Task: estimate the harmonic transition-state theory on r2SCAN+rVV10//rev-vdW-DF2 result for the reaction Ru(chd)(CO)3* → Ru(chd)(CO)2* + CO* on Ru/Si-terminated CsCl-type RuSi(110) (chd: 1,3-cyclohexadiene) (remark: the same calculation in rev-vdW-DF2 missed its lab check on barriers).
Answer: log10 of the rate constant of the forward reaction in s⁻¹ at 200 °C 9.8, log10 of the reverse rate constant in s⁻¹ at 300 °C, per site at unit coverages -1.4 and log10 of the reaction probability per gas-surface collision at 300 °C 0.0

Task: estimate the harmonic transition-state theory on RPBE//rev-vdW-DF2 result for the reaction CH3CH2C* → CH3CHC* + H* on Al-terminated Ni2Al3(10-11).
Answer: log10 of the rate constant of the forward reaction in s⁻¹ at 200 °C 1.7, log10 of the rate constant of the forward reaction in s⁻¹ at 300 °C 3.7, log10 of the rate constant of the forward reaction in s⁻¹ at 400 °C 5.1 and log10 of the reverse rate constant in s⁻¹ at 300 °C, per site at unit coverages 5.8

Task: estimate the G0W0@ωB97X-D3(BJ)//ωB97X-D3(BJ) result for gaseous Rh(CO)4 (name: tetracarbonylrhodium) (remark: not checked against measurements).
Answer: binding energy of occupied level 13, counted from the highest, with levels of like energy grouped 19.5 eV, binding energy of occupied level 14, counted from the highest, with levels of like energy grouped 19.7 eV and binding energy of occupied level 15, counted from the highest, with levels of like energy grouped 35.2 eV

Task: estimate the HSE06 hybrid DFT result for the complex formed by titanium on the magnesium site and the hydrogen interstitial in MgO (charge -1, spin 1, about C3v symmetry, nucleus: O with 5 Mg at 1.95 to 2.25 Å, 1 H at 2.10 Å and 1 Ti at 2.24 Å, 2.24 Å from the atom with the most spin, mean of 3 alike).
Answer: ¹⁷O principal hyperfine coupling constant (smallest in magnitude) 1.08 MHz, intermediate-magnitude principal value of the ¹⁷O hyperfine tensor -2.26 MHz, oxygen-17 hyperfine interaction tensor eigenvalue farthest from zero 4.47 MHz and core-polarization contribution to the ¹⁷O isotropic hyperfine coupling constant 1.28 MHz

Task: estimate the r2SCAN meta-GGA result for Si at the coincidence interface of Mo(110) with N-terminated WC-type TaN(0001) (one solute atom per 1.05 nm², matched at 15:14 surface cells, rotated by 0.4°, TaN strained by 1.4% and -0.7%) (remark: not checked against measurements; an idealized interface, with no sites tried inside the TaN; the fracture surfaces are metastable).
Answer: free-surface segregation energy of a solute from a substitutional site in bulk Mo to the TaN fracture surface (negative if bound) -1.24 eV

Q: What does ωB97M-V/C-PCM//B3LYP-D4 give for attack by two HF(aq) on the SiN_x model cluster Si(NH2)2(OH)-NH2 with rupture of the Si–N bond (microsolvated with 3 more H2O, 1 mol/L etchant, pre-formed etchant complex, another alternative beyond the first, associative) (remark: this method missed its lab check; ωB97M-V's Si-N barriers are far below those from measured etch rates)?
A: The ΔG‡ at 25 °C (maximum rise in G from the reactants or any prior minimum) is 43.8 kJ mol⁻¹.

Q: What does r2SCAN meta-GGA give for the complex formed by silicon on the zirconium site and tantalum on the zirconium site in baddeleyite (ZrO2) (in the q = -1 charge state)?
A: The Q_O (Bader, single atom at r = 3.1 Å from the defect centre) is -1.29 e, the Q_O (Bader, single atom at r = 3.2 Å from the defect centre) is -1.47 e, the Q_O (Bader, single atom at r = 3.3 Å from the defect centre) is -1.30 e, the Q_O (Bader, single atom at r = 3.4 Å from the defect centre) is -1.47 e, the Q_O (Bader, single atom at r = 3.5 Å from the defect centre) is -1.28 e and the Q_O (Bader, single atom at r = 3.7 Å from the defect centre) is -1.28 e.

Q: What does optB86b-vdW on r2SCAN geometries give for chromium on the silicon site in ZrSi2 in Cmcm (lowest of the nonequivalent sites, elemental-reference or zero-vacancy-energy bounds for the rich limits, equilibrium with other compounds disregarded) (remark: not checked against measurements)?
A: The dissolution energy of Cr from bulk Cr (Zr-rich) is 0.66 eV and the dissolution energy of Cr from bulk Cr (Si-rich) is 1.66 eV.

Q: What does ωB97M-V//ωB97X-D3(BJ) give for gaseous Pt(CO)3(SMe2) (name: tricarbonyl(dimethyl sulfide)platinum)?
A: The cation relaxation energy (E_relaxed − E_neutral geometry) is -0.72 eV.

Task: estimate the PBEsol ΔSCF on r2SCAN geometries result for a Ti atom (bonded to 5 N at 2.11 to 2.16 Å and 1 Si at 2.78 Å; 1.9 Å from the defect's centre; in the electrode's outer plane) at an O vacancy (1.9 Å into the amorphous SiO2 from the electrode's outer plane) in a stack of TiN(001)/amorphous SiO2/TiN(001) with an excess of 1.7 O atoms nm⁻² (remark: atoms' shifts narrowly missed their lab check; one small model of the interface).
Answer: Ti 2p3/2 core-electron binding energy (CEBE) from the Fermi level, with one-line calibration to experiment 455.71 eV, EB(Ti 2p) − mean EB(Ti 2p, defect-free electrode interior) 0.17 eV, titanium 2p chemical shift excluding final-state screening, referred to the average photoemission line inside the electrode when the defect is not present 0.17 eV and final-state contribution to the Ti 2p core-level shift relative to the mean line inside the electrode without the defect 0.00 eV

Task: estimate the r2SCAN on HSE06 geometries result for the complex formed by the hydrogen interstitial and the hydrogen interstitial in α-quartz GeO2 (charge +1, spin 1/2, about C1 symmetry, nucleus: O with 1 H at 0.98 Å and 2 Ge at 1.85 to 1.99 Å, 1.99 Å from the atom with the most spin) (remark: this charge is never the stable one; in a test radical the isotropic part was over 25% off the all-electron value).
Answer: ¹⁷O hyperfine coupling (Axx + Ayy + Azz)/3 -43.2 MHz and ¹⁷O dipolar hyperfine coupling T (A∥ = a_iso + 2T) -3.93 MHz

Q: What does r2SCAN meta-GGA give for an O atom (bonded to 3 Ga; 2.67 Å from the defect) at interstitial H (charge -1; as a hydroxyl; nearest metals Ga at 2.2 Å, Ga at 2.2 Å, Zn at 2.4 Å, Ga at 2.9 Å and Ga at 3.1 Å) in a-GaZnO (Ga:Zn = 2:1) (remark: such values missed their lab check; a learned potential made the glass; metals trap two of the electrons)?
A: The ¹⁷O NMR quadrupolar coupling parameter C_Q is 5.70 MHz and the quadrupole asymmetry parameter η is 0.15.

Task: estimate the LAK on r2SCAN geometries result for an O atom (bonded to 1 In and 2 Ga; 3.17 Å from the defect) at an O vacancy (charge +2; the missing O was bonded to 1 In and 2 Ga; nearest metals In at 1.8 Å, Ga at 2.2 Å, Ga at 2.5 Å, In at 3.2 Å and Ga at 3.5 Å) in amorphous multicomponent oxide with In, Ga and Zn cations in a mole ratio of 1:4:1 (remark: such values missed their lab check; a learned potential made the glass; includes a lasting rearrangement of the glass).
Answer: ¹⁷O NMR quadrupolar coupling parameter C_Q 5.57 MHz

Q: What does one-shot HSE06 on r2SCAN+rVV10 orbitals and geometries give for a freestanding (101)-oriented HfO2 thin film 8 cation layers thick, cut from the ferroelectric orthorhombic Pca2_1 phase (1 by 2 cell, polar axis c, positive face takes up 3 OH⁻ and negative face an equal number of H⁺ per 73 Å² cell) (remark: not checked against measurements; includes the effect of the field from its faces' net charge; the bare film is only metastable)?
A: The adsorption energy ΔE_ads of H2O on the bare slab, normalized per pair of surface charges added (negative if stabilizing) is -2.339 eV.

Task: estimate the RPBE on r2SCAN+rVV10 geometries result for a short-circuited MoN(0001)/ZrO2(001)/MoN(0001) capacitor with a polar Pca2_1 film and N-terminated electrodes (MFM stack with abrupt interfaces, single-domain FE of 8 cation layers, NiAs-type MoN strained to the FE lattice, P counted from nonpolar cubic fluorite) (remark: the same calculation in r2SCAN+rVV10 missed its lab check; the electrode is strained by up to 7.6%; an electrode reconstructed; includes any change in the interface's bonding).
Answer: change in the interfacial barrier EC − EF on ferroelectric switching (P away from minus toward the electrode) -1.67 eV

Q: What does harmonic transition-state theory on RPBE//rev-vdW-DF2 give for RuCl2(CO)3* dissociation to RuCl(CO)3* + Cl* on CO/Ru(0001) with 7.9 CO species/nm² (A = 1.02 nm²) (remark: may be too fast, as any rise to the separated fragments isn't counted; the reactant is unbound in this method, so this means little)?
A: The log10 of the rate constant of the forward reaction in s⁻¹ at 200 °C is 10.1, the log10 of the rate constant of the forward reaction in s⁻¹ at 300 °C is 10.5 and the log10 of the rate constant of the forward reaction in s⁻¹ at 400 °C is 10.8.